Relaxed structures from a DFT study of As on Al's site at the As core of the 30° Shockley partial in AlAs (F-43m)

They can include metastable forms and reference structures, such as a clean host or a free molecule. Learned potentials proposed many of the starting structures, and made any amorphous part.

The defect in the dipole's cell (Al287As289, charge +2, net moment 2 μB), relaxed in r2SCAN:
576
Lattice="21.4726 -19.6914 0.9582 20.3661 19.6914 -0.876 0 0 16.0645" pbc="T T T"
As 12.511 9.43 -0.379
Al 14.849 10.238 -0.26
Al 28.769 10.238 -0.312
As 24.181 6.132 -0.173
As 17.209 6.152 -0.21
Al 19.543 6.957 -0.174
Al 26.492 6.952 -0.224
As 19.513 9.412 -0.189
As 26.465 9.407 -0.233
Al 21.836 10.225 -0.182
As 14.876 12.702 -0.236
Al 17.212 13.513 -0.16
Al 24.153 13.499 -0.178
As 21.936 2.852 -0.09
Al 24.248 3.677 -0.111
As 21.838 12.683 -0.149
As 17.276 15.974 -0.074
As 24.18 15.958 -0.103
Al 22.068 0.399 0.038
Al 19.611 16.806 -0.049
As 13.012 -0.441 0.117
As 19.753 -0.427 0.058
As 15.291 0.459 0.074
As 17.599 -3.714 0.218
Al 19.909 -2.886 0.176
Al 26.904 -2.868 0.236
Al 13.056 -2.957 0.291
As 29.339 -6.953 0.386
As 31.691 -3.602 0.381
Al 10.752 -6.308 0.467
Al 31.667 -6.089 0.476
As 10.8 -3.885 0.472
As 8.409 -7.009 0.593
Al 6.112 -2.902 0.71
Al 34.046 -2.82 0.819
As 6.182 -0.428 0.842
Al 3.932 0.443 0.951
As 41.269 -0.421 1.051
Al 38.966 0.412 1.111
As 34.201 -0.373 1.201
As 4.241 2.887 1.203
Al 6.595 3.692 1.269
As 6.653 6.151 1.37
Al 34.542 3.754 1.473
As 34.584 6.199 1.51
As 32.236 3.019 1.638
Al 8.994 6.943 1.551
Al 11.343 10.271 1.607
As 11.429 2.834 1.658
As 13.705 6.156 1.7
Al 29.95 7.004 1.661
As 29.935 9.448 1.677
As 9.636 -0.612 1.76
Al 13.733 3.704 1.798
Al 27.713 3.686 1.842
As 20.7 6.128 1.843
As 27.658 6.143 1.774
Al 23.02 6.946 1.836
Al 16.039 6.966 1.79
As 16.022 9.422 1.761
As 22.991 9.403 1.822
Al 18.352 10.234 1.817
Al 25.306 10.218 1.784
As 18.367 12.693 1.85
As 25.302 12.675 1.814
As 30.078 -0.432 1.942
As 18.437 2.85 1.887
As 25.413 2.856 1.9
Al 20.767 3.673 1.904
Al 20.691 13.511 1.868
Al 23.064 16.804 1.931
As 23.25 -0.426 2.049
Al 25.555 0.402 2.02
As 20.744 15.971 1.951
Al 11.804 0.442 2.092
Al 18.63 0.403 2.07
As 18.758 -16.819 2.2
Al 21.076 -15.989 2.163
As 21.143 -13.53 2.245
As 21.082 -3.699 2.191
Al 23.399 -2.88 2.192
As 16.356 -0.527 2.246
Al 16.529 -12.694 2.306
Al 23.466 -12.71 2.254
As 16.532 -10.24 2.334
As 23.49 -10.249 2.284
Al 18.847 -9.433 2.289
Al 25.816 -9.433 2.326
As 18.826 -6.976 2.278
As 25.81 -6.972 2.301
Al 21.142 -6.158 2.257
As 14.141 -3.734 2.329
As 28.094 -3.692 2.279
Al 16.455 -2.979 2.254
Al 30.416 -2.838 2.316
Al 32.212 0.667 2.298
Al 14.178 -6.197 2.359
Al 28.137 -6.151 2.37
Al 9.577 -3.018 2.402
As 30.494 -10.273 2.467
Al 11.891 -9.462 2.465
As 11.876 -7.013 2.5
As 32.839 -6.942 2.514
Al 7.244 -6.207 2.614
Al 35.183 -6.157 2.721
As 7.266 -3.753 2.667
Al 7.513 0.421 2.737
As 35.241 -3.695 2.805
Al 37.596 -2.885 2.9
As 2.85 -0.423 2.962
Al 0.553 0.419 3.018
As 37.817 -0.43 3.101
Al 35.52 0.378 3.191
As 7.818 2.83 3.262
As 35.666 2.857 3.435
Al 33.431 6.995 3.539
Al 10.177 3.604 3.607
As 10.179 6.083 3.586
As 12.512 9.424 3.636
Al 31.138 3.824 3.681
As 31.101 6.255 3.665
Al 12.505 6.951 3.692
Al 28.778 10.239 3.702
As 14.941 2.85 3.816
As 28.885 2.859 3.834
As 17.209 6.134 3.809
As 24.188 6.134 3.841
Al 19.537 6.952 3.844
Al 26.499 6.957 3.787
As 19.514 9.41 3.826
As 26.469 9.413 3.782
Al 14.847 10.238 3.759
Al 21.837 10.228 3.833
As 14.87 12.703 3.782
Al 24.165 13.509 3.837
As 21.941 2.855 3.922
Al 17.272 3.68 3.882
Al 24.251 3.677 3.9
As 21.848 12.689 3.865
Al 17.205 13.512 3.86
As 24.222 15.975 3.909
Al 28.988 0.384 3.987
As 17.262 15.972 3.951
Al 19.594 16.803 3.971
As 19.801 -0.428 4.074
As 26.688 -0.424 4.06
Al 15.061 0.411 4.131
Al 22.103 0.402 4.051
As 22.224 -16.813 4.164
Al 17.603 -15.994 4.223
Al 24.553 -15.983 4.175
As 24.574 -3.699 4.222
Al 19.926 -2.885 4.195
As 12.742 -0.437 4.209
As 17.67 -13.531 4.298
As 24.626 -13.524 4.264
Al 19.986 -12.71 4.262
Al 26.957 -12.706 4.327
As 20.002 -10.25 4.295
As 26.994 -10.241 4.346
Al 22.322 -9.431 4.29
As 22.307 -6.971 4.274
Al 17.672 -6.188 4.299
Al 24.631 -6.157 4.295
As 17.63 -3.734 4.259
Al 12.956 -2.897 4.317
Al 26.895 -2.872 4.255
As 13.068 -10.256 4.442
Al 15.376 -9.44 4.356
As 15.357 -6.986 4.351
As 29.344 -6.946 4.4
As 31.705 -3.588 4.385
Al 29.327 -9.422 4.45
Al 10.688 -6.158 4.493
Al 31.672 -6.079 4.487
As 10.646 -3.665 4.507
As 8.394 -6.998 4.61
Al 6.178 -2.899 4.72
Al 34.085 -2.854 4.818
As 6.442 -0.432 4.81
Al 4.095 0.414 4.936
Al 32.282 0.666 4.897
As 41.221 -0.425 5.083
Al 38.927 0.414 5.148
As 34.423 -0.442 5.235
As 4.266 2.87 5.209
Al 6.609 3.681 5.268
As 6.661 6.144 5.373
Al 34.571 3.76 5.466
As 34.595 6.204 5.527
Al 8.998 6.943 5.558
Al 11.343 10.272 5.62
As 11.391 2.79 5.698
As 32.284 2.996 5.658
As 13.693 6.122 5.719
Al 29.948 7.011 5.69
As 29.936 9.454 5.699
Al 13.731 3.658 5.797
Al 27.711 3.688 5.824
As 27.657 6.145 5.789
Al 16.028 6.95 5.801
Al 23.024 6.949 5.848
As 16.018 9.41 5.774
As 22.99 9.403 5.837
Al 18.349 10.226 5.831
Al 25.304 10.214 5.799
As 25.293 12.668 5.834
As 18.46 2.863 5.903
As 25.411 2.858 5.915
Al 20.778 3.68 5.919
As 20.706 6.134 5.857
As 18.368 12.686 5.862
Al 20.692 13.508 5.88
Al 23.068 16.808 5.932
As 30.283 -0.362 5.986
As 20.749 15.969 5.958
As 16.334 -0.428 6.079
As 23.243 -0.425 6.084
Al 18.627 0.413 6.051
Al 25.543 0.403 6.055
As 18.748 -16.817 6.216
Al 21.068 -15.986 6.181
As 21.083 -3.696 6.219
Al 16.44 -2.888 6.23
Al 23.398 -2.879 6.214
As 21.14 -13.526 6.262
Al 16.537 -12.689 6.321
Al 23.462 -12.7 6.27
As 23.492 -10.24 6.3
Al 18.851 -9.433 6.313
Al 25.819 -9.424 6.344
As 18.83 -6.978 6.311
As 25.819 -6.96 6.317
Al 21.143 -6.155 6.279
As 14.143 -3.721 6.296
As 28.122 -3.668 6.289
Al 30.447 -2.797 6.32
Al 11.643 0.396 6.285
As 16.535 -10.236 6.357
Al 11.893 -9.46 6.449
As 11.883 -7.013 6.446
Al 14.185 -6.181 6.356
Al 28.149 -6.134 6.383
As 30.495 -10.273 6.479
As 32.837 -6.94 6.528
Al 7.234 -6.221 6.641
Al 9.533 -3.015 6.637
Al 35.181 -6.16 6.746
As 7.231 -3.773 6.722
As 35.233 -3.697 6.842
Al 37.587 -2.881 6.928
As 2.874 -0.416 6.912
Al 0.576 0.419 6.993
Al 7.362 0.443 6.956
As 37.782 -0.421 7.161
As 9.533 -0.607 7.257
Al 35.494 0.447 7.255
As 7.775 2.862 7.297
As 35.672 2.898 7.46
Al 33.429 7.006 7.549
Al 10.154 3.619 7.623
As 10.169 6.095 7.601
As 12.511 9.424 7.648
Al 31.121 3.758 7.664
As 31.116 6.206 7.675
Al 12.502 6.951 7.697
Al 28.766 10.233 7.718
As 14.963 2.863 7.829
As 28.856 2.888 7.846
As 17.215 6.146 7.822
Al 26.492 6.949 7.802
As 19.513 9.412 7.842
As 26.463 9.403 7.798
Al 14.85 10.232 7.772
Al 21.834 10.225 7.849
As 14.879 12.695 7.796
Al 29.051 0.445 7.946
As 21.94 2.856 7.94
Al 17.282 3.695 7.888
Al 24.25 3.678 7.915
As 24.182 6.133 7.858
Al 19.541 6.957 7.857
As 21.835 12.683 7.883
Al 17.214 13.508 7.873
Al 24.149 13.498 7.854
As 24.172 15.957 7.929
As 17.28 15.969 7.96
Al 19.615 16.804 7.985
As 19.759 -0.417 8.091
As 26.751 -0.412 8.062
Al 15.232 0.424 8.085
Al 22.069 0.402 8.07
As 22.231 -16.813 8.171
Al 17.62 -15.985 8.246
Al 24.56 -15.984 8.178
As 24.588 -3.69 8.238
Al 19.903 -2.873 8.209
As 12.992 -0.461 8.16
As 17.676 -13.524 8.316
As 24.629 -13.525 8.27
Al 19.991 -12.707 8.282
Al 26.962 -12.715 8.335
As 20.01 -10.247 8.315
Al 22.328 -9.427 8.308
As 22.315 -6.966 8.292
Al 17.653 -6.154 8.307
Al 24.638 -6.15 8.311
As 17.593 -3.692 8.251
Al 13.011 -2.927 8.317
Al 26.912 -2.866 8.263
As 26.995 -10.248 8.359
Al 15.366 -9.429 8.37
As 15.34 -6.97 8.367
As 29.34 -6.949 8.415
As 31.688 -3.595 8.405
As 13.05 -10.232 8.458
Al 29.326 -9.426 8.463
Al 10.742 -6.313 8.498
Al 31.668 -6.086 8.504
As 10.778 -3.9 8.504
As 8.401 -7.016 8.625
Al 6.101 -2.901 8.741
Al 34.048 -2.852 8.842
As 6.148 -0.428 8.879
Al 3.909 0.445 8.985
As 41.287 -0.424 9.092
Al 38.99 0.412 9.15
As 34.259 -0.395 9.225
As 4.233 2.887 9.233
Al 6.587 3.693 9.295
As 6.649 6.152 9.4
Al 34.578 3.766 9.497
As 34.59 6.207 9.54
Al 8.991 6.945 9.575
Al 11.341 10.272 9.63
As 11.431 2.827 9.681
As 32.257 3.043 9.693
As 13.702 6.151 9.727
Al 29.948 7.01 9.688
As 29.937 9.453 9.709
As 9.59 -0.616 9.787
Al 13.749 3.696 9.787
As 27.657 6.149 9.805
Al 16.036 6.963 9.814
As 16.022 9.42 9.793
Al 18.352 10.232 9.848
Al 25.305 10.219 9.814
As 25.299 12.674 9.845
As 18.453 2.866 9.919
As 25.41 2.859 9.93
Al 20.773 3.683 9.935
Al 27.705 3.693 9.861
As 20.704 6.136 9.873
Al 23.022 6.951 9.865
As 22.991 9.406 9.853
As 18.368 12.691 9.883
Al 20.692 13.509 9.902
As 30.118 -0.422 10.032
Al 25.555 0.406 10.048
As 20.746 15.969 9.987
Al 23.065 16.803 9.966
As 23.25 -0.422 10.083
Al 11.77 0.415 10.07
Al 18.608 0.418 10.093
Al 32.264 0.673 10.139
As 18.767 -16.818 10.232
Al 21.084 -15.988 10.197
As 21.081 -3.691 10.224
Al 23.399 -2.876 10.224
As 16.306 -0.414 10.151
As 21.147 -13.529 10.278
Al 16.537 -12.688 10.336
Al 23.469 -12.708 10.286
As 23.494 -10.246 10.317
Al 18.848 -9.423 10.323
As 18.824 -6.963 10.311
As 25.815 -6.968 10.333
Al 21.142 -6.151 10.29
As 14.14 -3.71 10.343
As 28.104 -3.684 10.312
Al 16.434 -2.874 10.256
As 16.534 -10.234 10.365
Al 25.82 -9.43 10.358
Al 14.18 -6.173 10.385
Al 28.143 -6.148 10.401
Al 9.561 -3.018 10.427
Al 30.434 -2.855 10.359
As 30.492 -10.271 10.495
Al 11.893 -9.455 10.496
As 11.88 -7.006 10.529
As 32.839 -6.941 10.541
Al 7.239 -6.208 10.643
As 7.254 -3.757 10.699
Al 35.186 -6.165 10.752
As 35.243 -3.701 10.836
Al 7.495 0.417 10.764
Al 37.601 -2.893 10.933
As 2.85 -0.424 11.006
As 37.826 -0.436 11.137
Al 0.557 0.418 11.062
Al 35.548 0.403 11.212
As 7.807 2.829 11.288
As 35.683 2.87 11.467
Al 10.163 3.611 11.606
As 10.173 6.09 11.611
Al 33.435 6.998 11.569
Al 31.106 3.84 11.71
As 31.101 6.264 11.695
Al 12.496 6.968 11.7
As 12.508 9.436 11.662
Al 28.776 10.244 11.731
As 14.932 2.879 11.838
As 17.209 6.141 11.838
Al 26.495 6.962 11.817
As 26.468 9.417 11.813
Al 14.847 10.241 11.788
As 14.871 12.705 11.817
As 28.862 2.876 11.868
Al 17.271 3.688 11.902
Al 24.247 3.681 11.931
As 24.186 6.137 11.872
Al 19.539 6.955 11.874
As 19.516 9.412 11.859
Al 21.838 10.229 11.865
As 21.85 12.689 11.899
Al 17.207 13.511 11.893
Al 24.168 13.51 11.87
As 24.226 15.975 11.945
Al 28.958 0.413 12.031
As 21.939 2.858 11.953
As 17.263 15.971 11.986
Al 19.597 16.802 12.006
As 19.78 -0.421 12.1
As 26.678 -0.426 12.091
Al 15.037 0.441 12.079
Al 22.087 0.405 12.079
As 22.226 -16.813 12.2
Al 24.554 -15.982 12.209
Al 19.919 -2.878 12.225
As 12.732 -0.433 12.208
Al 17.625 -15.987 12.256
As 17.674 -13.526 12.33
As 24.627 -13.523 12.297
Al 19.99 -12.707 12.294
As 20.005 -10.246 12.325
Al 22.325 -9.43 12.321
As 22.309 -6.969 12.304
Al 17.663 -6.158 12.321
Al 24.633 -6.157 12.328
As 17.609 -3.691 12.261
As 24.576 -3.698 12.253
Al 12.952 -2.891 12.327
Al 26.898 -2.876 12.288
Al 26.957 -12.706 12.358
As 26.994 -10.242 12.379
Al 15.377 -9.434 12.385
As 15.355 -6.978 12.377
As 29.342 -6.949 12.433
As 31.701 -3.607 12.427
As 13.069 -10.253 12.473
Al 29.327 -9.426 12.482
Al 10.688 -6.156 12.519
Al 31.673 -6.098 12.523
As 10.646 -3.662 12.53
As 8.394 -6.994 12.639
Al 6.182 -2.898 12.755
Al 34.073 -2.876 12.842
As 6.452 -0.432 12.851
Al 4.104 0.413 12.976
As 41.218 -0.425 13.122
Al 32.234 0.673 13.113
As 34.378 -0.435 13.214
Al 38.925 0.416 13.189
As 4.268 2.87 13.242
Al 6.61 3.682 13.297
As 6.661 6.144 13.406
Al 34.584 3.761 13.498
As 34.591 6.203 13.559
Al 8.997 6.944 13.588
As 11.37 2.818 13.711
As 32.273 3.022 13.676
As 13.682 6.169 13.738
Al 29.941 7.018 13.723
As 29.933 9.46 13.729
Al 11.343 10.271 13.652
Al 13.683 3.719 13.761
As 27.65 6.154 13.821
Al 16.03 6.96 13.826
As 16.019 9.418 13.807
Al 25.306 10.217 13.832
As 18.453 2.865 13.931
As 25.398 2.859 13.946
Al 27.692 3.699 13.866
As 20.704 6.134 13.889
Al 23.024 6.949 13.881
As 22.992 9.404 13.87
Al 18.351 10.23 13.863
As 18.37 12.689 13.896
As 25.299 12.672 13.867
Al 20.695 13.509 13.913
As 16.314 -0.451 14.044
As 30.229 -0.385 14.019
Al 20.78 3.681 13.952
As 20.752 15.97 13.992
Al 23.072 16.808 13.966
As 23.225 -0.429 14.108
Al 18.636 0.424 14.091
Al 25.519 0.405 14.082
Al 21.072 -15.986 14.217
As 21.079 -3.699 14.244
Al 23.395 -2.882 14.244
As 18.751 -16.816 14.254
As 21.141 -13.526 14.295
Al 23.463 -12.701 14.304
As 23.492 -10.241 14.332
Al 18.848 -9.431 14.339
As 18.824 -6.972 14.327
As 25.819 -6.963 14.349
Al 21.141 -6.159 14.308
As 14.135 -3.729 14.313
As 28.117 -3.672 14.326
Al 16.432 -2.931 14.271
Al 11.673 0.436 14.265
Al 16.536 -12.69 14.354
As 16.533 -10.237 14.386
Al 25.82 -9.426 14.377
Al 14.183 -6.194 14.386
Al 28.148 -6.14 14.419
Al 30.449 -2.83 14.369
As 30.495 -10.273 14.512
Al 11.891 -9.462 14.481
As 11.88 -7.014 14.475
As 32.837 -6.943 14.565
Al 7.241 -6.216 14.673
Al 9.553 -3.01 14.664
Al 35.179 -6.153 14.777
As 7.247 -3.766 14.756
As 35.224 -3.685 14.876
Al 37.581 -2.879 14.958
As 2.881 -0.416 14.951
Al 0.579 0.419 15.029
Al 7.399 0.445 14.985
As 37.74 -0.417 15.18
As 9.592 -0.599 15.293
Al 35.442 0.448 15.307
As 7.78 2.866 15.329
As 35.659 2.897 15.498
As 10.169 6.101 15.636
Al 33.425 7.002 15.588
Al 10.15 3.629 15.657
Al 31.102 3.764 15.716
As 31.109 6.21 15.7
Al 12.498 6.96 15.735
As 14.916 3.001 15.816
As 28.84 2.887 15.871
Al 17.299 3.704 15.917
Al 29.004 0.443 15.991
As 26.714 -0.417 16.079
As 22.233 -16.813 16.207
Al 24.563 -15.985 16.213
Al 17.611 -15.987 16.279
As 17.67 -13.527 16.349
As 24.63 -13.526 16.304
Al 19.987 -12.708 16.312
As 20.006 -10.249 16.342
Al 22.325 -9.431 16.339
As 22.312 -6.971 16.321
Al 17.656 -6.177 16.336
Al 24.635 -6.155 16.343
As 24.582 -3.695 16.267
Al 26.963 -12.717 16.369
As 26.995 -10.25 16.393
Al 15.364 -9.437 16.403
As 15.338 -6.978 16.398
As 13.047 -10.236 16.49
Al 29.327 -9.429 16.498
